Calculated properties

crystal; space group; case; method; remark; defect formation energy [eV]
La2Pt4InSi3; P-4m2; neutral Pt vacancy (site 2 of 3), 30-atom cell, from the pure elements; BEEF-vdW; doubtful: it includes the strain energy of another functional's geometry; 1.88
Zn5HgTe6; No. 115; neutral vacant Te site (Va_Te) (site 2 of 3), 24-atom cell, from the pure elements; r²SCAN+D3(BJ)-ATM; -; 3.13
ordered In0.75Ga0.25N; No. 115; neutral vacant In site (Va_In) (site 1 of 2), 32-atom cell, from the pure elements; r²SCAN+rVV10; doubtful: it includes the strain energy of another functional's geometry; 6.33
Sn2Cu4AgPd; No. 6; neutral vacant Cu site (Va_Cu) (site 3 of 4), 32-atom cell, from the pure elements; r²SCAN+SOC; doubtful: it includes the strain energy of another functional's geometry; 0.25
In4GaBAs6; P1; neutral Ga-on-In antisite (site 1 of 4), 36-atom cell, from the pure elements; HSE06; doubtful: it includes the strain energy of another functional's geometry; -0.39
Ba2Rh3IrSn4; P-4m2; neutral Ir interstitial, 30-atom cell, from the pure elements; PBEsol; -; 1.76
TaMoCo4; C2/m; neutral Mo-on-Co antisite (site 1 of 3), 36-atom cell, from the pure elements; PET-OMat-S (machine-learned potential); -; 0.63
ZnCoRhMn; No. 216; neutral antisite Co on the Zn sublattice (Co_Zn), 32-atom cell, from the pure elements; optPBE-vdW; doubtful: it includes the strain energy of another functional's geometry; 0.73
KIBr2; No. 166; neutral vacant K site (Va_K), 28-atom cell, from the pure elements; LDA; doubtful: it includes the strain energy of another functional's geometry; 4.35
ordered Cd0.4Hg0.6S0.6Se0.4; No. 44; neutral vacant Hg site (Va_Hg) (site 3 of 3), 30-atom cell, from the pure elements; r2SCAN; -; 2.74
TaTiC; No. 156; neutral antisite Ti on the Ta sublattice (Ti_Ta), 27-atom cell, from the pure elements; r²SCAN+rVV10; doubtful: it includes the strain energy of another functional's geometry; -0.04
Pd3Pt5; No. 166; neutral vacant Pd site (Va_Pd), 32-atom cell, Pd-rich; vdW-DF3-opt1; doubtful: it includes the strain energy of another functional's geometry; 1.09
ordered In0.5Al0.5P0.5Sb0.5; No. 160; neutral vacant P site (Va_P) (next to 4 Al), 32-atom cell, from the pure elements; r²SCAN+D3(BJ)-ATM; -; 3.75
In3NiPt2La3; No. 157; neutral vacant In site (Va_In), 27-atom cell, from the pure elements; r²SCAN+rVV10; -; 1.98
PdPt3Zr2Si4; No. 115; neutral vacant Si site (Va_Si) (site 2 of 3), 40-atom cell, from the pure elements; r²SCAN+rVV10; -; 1.71
Cu2Pt3; No. 166; neutral antisite Pt on the Cu sublattice (Pt_Cu), 35-atom cell, Cu-rich; PBEsol; -; 0.42